First-principles data

GeAsTe3 in No. 160, spin-orbit: if heavy
functional: Eliashberg theory (on r2SCAN's linear response, with PBEsol's spin-orbit correction)
coherence length without defects in r2SCAN, with any correction for spin-orbit coupling: 115 nm
spread of the superconducting gap over the Fermi surface in r2SCAN, with any correction for spin-orbit coupling: 35 %
product of λ and the phonons' mean square energy in r2SCAN, with any correction for spin-orbit coupling: 71 meV²

TaNb2Te in No. 129, spin-orbit: if heavy
functional: Eliashberg theory (on r2SCAN's linear response, with PBEsol's spin-orbit correction)
coherence length without defects in r2SCAN, with any correction for spin-orbit coupling: 33 nm
spread of the superconducting gap over the Fermi surface in r2SCAN, with any correction for spin-orbit coupling: 85 %
product of λ and the phonons' mean square energy in r2SCAN, with any correction for spin-orbit coupling: 214 meV²

Au4Be3 in P4/mmm, spin-orbit: if heavy
functional: Eliashberg theory (on r2SCAN's linear response, with PBEsol's spin-orbit correction)
coherence length without defects in r2SCAN, with any correction for spin-orbit coupling: 380 nm
spread of the superconducting gap over the Fermi surface in r2SCAN, with any correction for spin-orbit coupling: 56 %
product of λ and the phonons' mean square energy in r2SCAN, with any correction for spin-orbit coupling: 306 meV²

CaPb5 in P-3m1, spin-orbit: if heavy
functional: Eliashberg theory (on r2SCAN's linear response, with PBEsol's spin-orbit correction)
coherence length without defects in r2SCAN, with any correction for spin-orbit coupling: 38 nm
spread of the superconducting gap over the Fermi surface in r2SCAN, with any correction for spin-orbit coupling: 14 %
product of λ and the phonons' mean square energy in r2SCAN, with any correction for spin-orbit coupling: 49 meV²

Ta7W in No. 229, spin-orbit: if heavy
functional: Eliashberg theory (on r2SCAN's linear response, with PBEsol's spin-orbit correction)
coherence length without defects in r2SCAN, with any correction for spin-orbit coupling: 74 nm
spread of the superconducting gap over the Fermi surface in r2SCAN, with any correction for spin-orbit coupling: 31 %
product of λ and the phonons' mean square energy in r2SCAN, with any correction for spin-orbit coupling: 177 meV²

NaCl-type thorium monocarbide, spin-orbit: if heavy
functional: Eliashberg theory (on r2SCAN's linear response, with PBEsol's spin-orbit correction)
coherence length without defects in r2SCAN, with any correction for spin-orbit coupling: 16 nm
spread of the superconducting gap over the Fermi surface in r2SCAN, with any correction for spin-orbit coupling: 77 %
product of λ and the phonons' mean square energy in r2SCAN, with any correction for spin-orbit coupling: 789 meV²

LiAuIn in No. 194, spin-orbit: if heavy
functional: Eliashberg theory (on r2SCAN's linear response, with PBEsol's spin-orbit correction)
coherence length without defects in r2SCAN, with any correction for spin-orbit coupling: 2487 nm
product of λ and the phonons' mean square energy in r2SCAN, with any correction for spin-orbit coupling: 105 meV²

HfNb3Zn in No. 99, spin-orbit: if heavy
functional: Eliashberg theory (on r2SCAN's linear response, with PBEsol's spin-orbit correction)
coherence length without defects in r2SCAN, with any correction for spin-orbit coupling: 38 nm
spread of the superconducting gap over the Fermi surface in r2SCAN, with any correction for spin-orbit coupling: 38 %
product of λ and the phonons' mean square energy in r2SCAN, with any correction for spin-orbit coupling: 246 meV²

HfNb4N in No. 139, spin-orbit: if heavy
functional: Eliashberg theory (on r2SCAN's linear response, with PBEsol's spin-orbit correction)
coherence length without defects in r2SCAN, with any correction for spin-orbit coupling: 79 nm
spread of the superconducting gap over the Fermi surface in r2SCAN, with any correction for spin-orbit coupling: 42 %
product of λ and the phonons' mean square energy in r2SCAN, with any correction for spin-orbit coupling: 309 meV²

TlBi in No. 11, spin-orbit: if heavy
functional: Eliashberg theory (on r2SCAN's linear response, with PBEsol's spin-orbit correction)
coherence length without defects in r2SCAN, with any correction for spin-orbit coupling: 43 nm
spread of the superconducting gap over the Fermi surface in r2SCAN, with any correction for spin-orbit coupling: 18 %
product of λ and the phonons' mean square energy in r2SCAN, with any correction for spin-orbit coupling: 36 meV²

Hf3Nb3Sb2 in No. 155, spin-orbit: if heavy
functional: Eliashberg theory (on r2SCAN's linear response, with PBEsol's spin-orbit correction)
coherence length without defects in r2SCAN, with any correction for spin-orbit coupling: 23 nm
spread of the superconducting gap over the Fermi surface in r2SCAN, with any correction for spin-orbit coupling: 28 %
product of λ and the phonons' mean square energy in r2SCAN, with any correction for spin-orbit coupling: 202 meV²
thermodynamic critical field at 0 K: 134 mT

PtSi2 in No. 58, spin-orbit: if heavy
functional: Eliashberg theory (on r2SCAN's linear response, with PBEsol's spin-orbit correction)
coherence length without defects in r2SCAN, with any correction for spin-orbit coupling: 1393 nm
product of λ and the phonons' mean square energy in r2SCAN, with any correction for spin-orbit coupling: 278 meV²